Computed values

YSc3C2Se2 (P3m1) by DFT-r2SCAN -> V/N 17.4 Å³/atom